First-principles data

## C vacancy with 3 N in place of 3 Si beside it near the interface of SiO2 on the polar faces of 4H-SiC, at a depth of 3.8 Å in 4H-SiC, measured from interface 1 between its Si face (0001) and SiO₂
TASK results
remark: one site in one model; shallow levels aren't counted; the defect moves or rebonds away from this site; includes a wider rearrangement of the stack; probably a metastable form; a broken-symmetry spin state
equilibrium defect charge at EF − EV = 0, referenced to the 4H-SiC valence band: 3 e
equilibrium charge state at EF = EC in 4H-SiC: -3 e

## ZrIn₃ (space group I4/mmm), r²SCAN geometry
HSE06 results
ballistic-limit conductance per cross-sectional area, current crossing the (001) plane: 0.235 ×10¹⁵ S/m²
ballistic-limit conductance per cross-sectional area, current crossing the (100) plane: 0.372 ×10¹⁵ S/m²
ballistic-limit conductance per cross-sectional area, current crossing the (110) plane: 0.377 ×10¹⁵ S/m²
ballistic-limit conductance per cross-sectional area, current crossing the (101) plane: 0.368 ×10¹⁵ S/m²
ballistic-limit conductance per cross-sectional area, current crossing the (111) plane: 0.374 ×10¹⁵ S/m²

## Σ41 (443)[1-10] symmetric tilt grain boundary in bcc W
r²SCAN results
remark: not checked against measurements
separation work with plain, relaxed crystal surfaces as the final state: 5.05 J/m²
perfect-crystal cleavage energy for the planes of the boundary: 7.84 J/m²

## atomic F adsorbed on Mo/N-terminated β-Mo2N(001)
detailed balance with unit sticking on RPBE//rev-vdW-DF2 results
remark: the same calculation in rev-vdW-DF2 missed its lab check on binding energies
log10 of the desorption rate constant in s⁻¹ at 200 °C: -37.1
log10 of the desorption rate constant in s⁻¹ at 300 °C: -28.1
log10 of the desorption rate constant in s⁻¹ at 400 °C: -21.8

## ScNiGa₂ (space group Cmcm), r²SCAN meta-GGA geometry, axes labelled b, c, a from longest to shortest
PBEsol + Boltzmann transport with a constant mean free path results
remark: the same calculation in r2SCAN missed its lab check
295 K ordinary Hall coeff. (low field, B along a, − for electrons, + for holes): 1.33 ×10⁻¹⁰ m³/C
low-field ordinary Hall constant at 295 K for a field applied along the b direction (positive if hole-like): 6.43 ×10⁻¹⁰ m³/C
low-field ordinary RH (295 K, H ∥ c): 2.63 ×10⁻¹⁰ m³/C
295 K ordinary Hall coeff. (low field, avg. over directions, − for electrons, + for holes): 3.46 ×10⁻¹⁰ m³/C

## the gas-phase dissociative ionization e⁻ + SiCl3(StBu) → SiCl3⁺ + StBu + 2 e⁻
B2GP-PLYP-D3(BJ)//ωB97X-D3(BJ) results
remark: not checked against measurements
0 K thermochemical limit for the reaction: 11.55 eV

## NiZnSb (space group F4̄3m)
RPBE results
remark: not checked against measurements
ρ₀ × λ, isotropic constant electron mean free path: 10.4 ×10⁻¹⁶ Ω m²

## monoclinic HfO₂, Moᵢ defect, charge +1, spin 1/2, about C1 symmetry, nucleus: O with 1 Mo at 2.10 Å and 3 Hf at 2.10 to 2.18 Å, 2.1 Å from the atom with the most spin
HSE06 results
¹⁷O principal hyperfine coupling constant (smallest in magnitude): 2.09 MHz
¹⁷O principal hyperfine coupling constant (middle by magnitude): 4.11 MHz
largest-magnitude principal value of the ¹⁷O hyperfine tensor: -5.82 MHz
core-polarisation term of the isotropic ¹⁷O HFCC: 0.91 MHz

## NiSi₂P₃ (space group Imm2), r²SCAN meta-GGA geometry, axes labelled b, c, a from longest to shortest
r2SCAN + Boltzmann transport with a constant mean free path results
remark: not checked against measurements
transverse orbital magnetoresistance ratio averaged over three axes for field times mean free path of 100 T nm: 1.3 %
transverse orbital magnetoresistance ratio averaged over three axes for field times mean free path of 1000 T nm: 41 %
orbital contribution to the longitudinal magnetoresistance at Bλ = 100 T nm, averaged over x, y and z: 0.55 %
orbital contribution to the longitudinal magnetoresistance at Bλ = 1000 T nm, averaged over x, y and z: 17 %

## the aqueous equilibrium [Ce(HO2)(H2O)7]³⁺ ⇌ [Ce(O2)(H2O)6]²⁺ + H2O + H⁺, ligand, in any protonation state: peroxide
PBE0-D3(BJ)/SMD//B3LYP-D4 with 12 explicit outer waters results
remark: the same calculation in ωB97M-V/SMD missed its lab check; the method's mean absolute error on like measurements is 2.2 log units
pKa value at 25 °C: -1.9

## silicon–hydrogen bond hydrolysis by liquid water for silicon modeled as a Si(SiH₃)₂F-H cluster, in neat water with 3 additional explicit waters, associative route
LC-ωPBE-D3(BJ)/SMD//B3LYP-D4 results
remark: this method missed its lab check
effective activation Gibbs energy at 25 °C (maximum rise above the lowest preceding minimum, reactants included): 73.9 kJ/mol
log10 of the reaction rate per bond in 1/s from the Eyring equation for pure water at 25 °C: -0.2

## H atom loss from gaseous CHF₂Cl to form CF₂Cl
ωB97M-V//ωB97X-D3(BJ) results
remark: not checked against measurements
BDE at 0 K: 4.31 eV